Simulation summary

Q: What does binary-encounter-Bethe (BEB) theory on Hartree-Fock orbitals with an ωB97M-V threshold give for gaseous AuCl (name: gold monochloride) (remark: not checked against measurements; its ionization threshold is unsure; Hartree-Fock's electronic state may differ from DFT's)?
A: The peak total electron-impact ionization cross section is 9.53 Å² and the electron energy at the peak of the ionization cross section is 72 eV.

Q: What does binary-encounter-Bethe (BEB) theory on Hartree-Fock orbitals with an ωB97M-V threshold give for gaseous TaH3 (name: tantalum trihydride) (remark: not checked against measurements; Hartree-Fock's electronic state may differ from DFT's)?
A: The peak total electron-impact ionization cross section is 7.29 Å² and the electron energy at the peak of the ionization cross section is 58 eV.

Q: What does binary-encounter-Bethe (BEB) theory on Hartree-Fock orbitals with an ωB97M-V threshold give for gaseous TiCl3Br (name: bromotrichlorotitanium) (remark: not checked against measurements; Hartree-Fock's electronic state may differ from DFT's)?
A: The peak total electron-impact ionization cross section is 15.4 Å² and the electron energy at the peak of the ionization cross section is 71 eV.

Task: estimate the binary-encounter-Bethe (BEB) theory on Hartree-Fock orbitals with an ωB97M-V threshold result for gaseous ZrCpBr2 (name: dibromo(cyclopentadienyl)zirconium) (remark: not checked against measurements; Hartree-Fock's electronic state may differ from DFT's).
Answer: peak total electron-impact ionization cross section 22.5 Å² and electron energy at the peak of the ionization cross section 68 eV

Task: estimate the binary-encounter-Bethe (BEB) theory on Hartree-Fock orbitals with an ωB97M-V threshold result for gaseous MoO2Cl (name: chlorodioxomolybdenum) (remark: not checked against measurements; Hartree-Fock's electronic state may differ from DFT's).
Answer: peak total electron-impact ionization cross section 9.11 Å² and electron energy at the peak of the ionization cross section 87 eV

Task: estimate the binary-encounter-Bethe (BEB) theory on Hartree-Fock orbitals with an ωB97M-V threshold result for gaseous CHBr (name: bromomethylene) (remark: not checked against measurements; a ground state's spin is unsure).
Answer: peak total electron-impact ionization cross section 6.32 Å² and electron energy at the peak of the ionization cross section 66 eV

Task: estimate the binary-encounter-Bethe (BEB) theory on Hartree-Fock orbitals with an ωB97M-V threshold result for gaseous SbF (name: antimony monofluoride) (remark: not checked against measurements).
Answer: peak total electron-impact ionization cross section 5.37 Å² and electron energy at the peak of the ionization cross section 64 eV

Task: estimate the binary-encounter-Bethe (BEB) theory on Hartree-Fock orbitals with an ωB97M-V threshold result for gaseous Sn(SiH3)4 (name: tetrakis(silyl)tin) (remark: not checked against measurements).
Answer: peak total electron-impact ionization cross section 22.4 Å² and electron energy at the peak of the ionization cross section 56 eV

Task: estimate the binary-encounter-Bethe (BEB) theory on Hartree-Fock orbitals with an ωB97M-V threshold result for gaseous NiBr(NH2) (name: amidobromonickel) (remark: not checked against measurements; its ionization threshold is unsure; Hartree-Fock's electronic state may differ from DFT's).
Answer: peak total electron-impact ionization cross section 9.30 Å² and electron energy at the peak of the ionization cross section 72 eV

Q: What does binary-encounter-Bethe (BEB) theory on Hartree-Fock orbitals with an ωB97M-V threshold give for gaseous Zn(OH) (name: hydroxozinc) (remark: not checked against measurements)?
A: The peak total electron-impact ionization cross section is 4.87 Å² and the electron energy at the peak of the ionization cross section is 88 eV.

Task: estimate the binary-encounter-Bethe (BEB) theory on Hartree-Fock orbitals with an ωB97M-V threshold result for gaseous Zr(OMe)3(SMe) (name: (methanethiolato)trimethoxozirconium) (remark: not checked against measurements; Hartree-Fock's electronic state may differ from DFT's).
Answer: peak total electron-impact ionization cross section 23.2 Å² and electron energy at the peak of the ionization cross section 78 eV

Q: What does binary-encounter-Bethe (BEB) theory on Hartree-Fock orbitals with an ωB97M-V threshold give for gaseous Ni(NH2) (name: amidonickel) (remark: not checked against measurements; Hartree-Fock's electronic state may differ from DFT's)?
A: The peak total electron-impact ionization cross section is 5.91 Å² and the electron energy at the peak of the ionization cross section is 76 eV.

Task: estimate the binary-encounter-Bethe (BEB) theory on Hartree-Fock orbitals with an ωB97M-V threshold result for gaseous GaH2(NEt2) (name: (diethylamido)dihydridogallium) (remark: not checked against measurements).
Answer: peak total electron-impact ionization cross section 16.6 Å² and electron energy at the peak of the ionization cross section 75 eV

Task: estimate the binary-encounter-Bethe (BEB) theory on Hartree-Fock orbitals with an ωB97M-V threshold result for gaseous SnF2Cl (name: chlorodifluorotin).
Answer: peak total electron-impact ionization cross section 7.69 Å²

Task: estimate the binary-encounter-Bethe (BEB) theory on Hartree-Fock orbitals with an ωB97M-V threshold result for gaseous InH(OEt) (name: ethoxohydridoindium) (remark: not checked against measurements).
Answer: peak total electron-impact ionization cross section 11.4 Å² and electron energy at the peak of the ionization cross section 79 eV

Task: estimate the binary-encounter-Bethe (BEB) theory on Hartree-Fock orbitals with an ωB97M-V threshold result for gaseous XeF (name: xenon monofluoride) (remark: not checked against measurements; its ionization threshold is unsure).
Answer: peak total electron-impact ionization cross section 5.69 Å² and electron energy at the peak of the ionization cross section 72 eV

Q: What does binary-encounter-Bethe (BEB) theory on Hartree-Fock orbitals with an ωB97M-V threshold give for gaseous TiH3 (name: titanium trihydride) (remark: not checked against measurements; Hartree-Fock's electronic state may differ from DFT's; may be too high, from the shift of the highest orbital)?
A: The peak total electron-impact ionization cross section is 7.11 Å² and the electron energy at the peak of the ionization cross section is 53 eV.

Task: estimate the binary-encounter-Bethe (BEB) theory on Hartree-Fock orbitals with an ωB97M-V threshold result for gaseous Zr(SiH3)Cl3 (name: trichloro(silyl)zirconium) (remark: not checked against measurements; Hartree-Fock's electronic state may differ from DFT's).
Answer: peak total electron-impact ionization cross section 16.9 Å² and electron energy at the peak of the ionization cross section 68 eV

Q: What does binary-encounter-Bethe (BEB) theory on Hartree-Fock orbitals with an ωB97M-V threshold give for gaseous AlMe(OiPr) (name: isopropoxo(methyl)aluminium) (remark: not checked against measurements)?
A: The peak total electron-impact ionization cross section is 15.5 Å² and the electron energy at the peak of the ionization cross section is 72 eV.

Task: estimate the binary-encounter-Bethe (BEB) theory on Hartree-Fock orbitals with an ωB97M-V threshold result for gaseous TeCl(NCO) (name: chloro(isocyanato)tellurium) (remark: not checked against measurements).
Answer: peak total electron-impact ionization cross section 11.3 Å² and electron energy at the peak of the ionization cross section 74 eV

Task: estimate the binary-encounter-Bethe (BEB) theory on Hartree-Fock orbitals with an ωB97M-V threshold result for gaseous Ru(CO)4(NMe3) (name: tetracarbonyl(trimethylamine)ruthenium) (remark: not checked against measurements; Hartree-Fock's electronic state may differ from DFT's).
Answer: peak total electron-impact ionization cross section 25.4 Å² and electron energy at the peak of the ionization cross section 86 eV

Q: What does binary-encounter-Bethe (BEB) theory on Hartree-Fock orbitals with an ωB97M-V threshold give for gaseous FeS2 (name: iron disulfide) (remark: not checked against measurements; its ionization threshold is unsure; Hartree-Fock's electronic state may differ from DFT's; a ground state's spin is unsure; spin-contaminated)?
A: The peak total electron-impact ionization cross section is 10.3 Å² and the electron energy at the peak of the ionization cross section is 63 eV.

Task: estimate the binary-encounter-Bethe (BEB) theory on Hartree-Fock orbitals with an ωB97M-V threshold result for gaseous TaCl4(NHMe) (name: tetrachloro(methylamido)tantalum) (remark: not checked against measurements; Hartree-Fock's electronic state may differ from DFT's).
Answer: peak total electron-impact ionization cross section 20.4 Å² and electron energy at the peak of the ionization cross section 74 eV

Q: What does binary-encounter-Bethe (BEB) theory on Hartree-Fock orbitals with an ωB97M-V threshold give for gaseous Si(CH2tBu)F3 (name: trifluoro(neopentyl)silane) (remark: not checked against measurements)?
A: The peak total electron-impact ionization cross section is 17.0 Å² and the electron energy at the peak of the ionization cross section is 88 eV.

Q: What does binary-encounter-Bethe (BEB) theory on Hartree-Fock orbitals with an ωB97M-V threshold give for gaseous Os(OH)2 (name: dihydroxoosmium) (remark: not checked against measurements; its ionization threshold is unsure; Hartree-Fock's electronic state may differ from DFT's; a ground state's spin is unsure)?
A: The peak total electron-impact ionization cross section is 8.89 Å² and the electron energy at the peak of the ionization cross section is 84 eV.

Q: What does binary-encounter-Bethe (BEB) theory on Hartree-Fock orbitals with an ωB97M-V threshold give for gaseous Ta(NtBu)Cl (name: (tert-butylimido)chlorotantalum) (remark: not checked against measurements; Hartree-Fock's electronic state may differ from DFT's; spin-contaminated)?
A: The peak total electron-impact ionization cross section is 20.8 Å² and the electron energy at the peak of the ionization cross section is 71 eV.

Q: What does binary-encounter-Bethe (BEB) theory on Hartree-Fock orbitals with an ωB97M-V threshold give for gaseous AlH3(PH3) (name: trihydrido(phosphine)aluminium) (remark: not checked against measurements)?
A: The peak total electron-impact ionization cross section is 9.44 Å² and the electron energy at the peak of the ionization cross section is 57 eV.

Task: estimate the binary-encounter-Bethe (BEB) theory on Hartree-Fock orbitals with an ωB97M-V threshold result for gaseous LuBr2 (name: lutetium dibromide) (remark: not checked against measurements; Hartree-Fock's electronic state may differ from DFT's).
Answer: peak total electron-impact ionization cross section 12.2 Å² and electron energy at the peak of the ionization cross section 62 eV

Task: estimate the binary-encounter-Bethe (BEB) theory on Hartree-Fock orbitals with an ωB97M-V threshold result for gaseous CrMe (name: methylchromium) (remark: not checked against measurements; Hartree-Fock's electronic state may differ from DFT's).
Answer: peak total electron-impact ionization cross section 7.11 Å² and electron energy at the peak of the ionization cross section 70 eV

Task: estimate the binary-encounter-Bethe (BEB) theory on Hartree-Fock orbitals with an ωB97M-V threshold result for gaseous Si(SiH3)F3 (name: trifluoro(silyl)silane) (remark: not checked against measurements).
Answer: peak total electron-impact ionization cross section 8.60 Å² and electron energy at the peak of the ionization cross section 90 eV

Task: estimate the binary-encounter-Bethe (BEB) theory on Hartree-Fock orbitals with an ωB97M-V threshold result for gaseous BHCl2 (name: dichloroborane) (remark: not checked against measurements).
Answer: peak total electron-impact ionization cross section 8.21 Å² and electron energy at the peak of the ionization cross section 71 eV

Task: estimate the binary-encounter-Bethe (BEB) theory on Hartree-Fock orbitals with an ωB97M-V threshold result for gaseous CClI2 (name: chlorodiiodomethyl radical) (remark: not checked against measurements).
Answer: peak total electron-impact ionization cross section 14.8 Å² and electron energy at the peak of the ionization cross section 60 eV